DFT results

triclinic NaCdGeAs$_2$ (P-1) was studied in r2SCAN meta-GGA, where its r2SCAN high-frequency relative permittivity equals 10.10.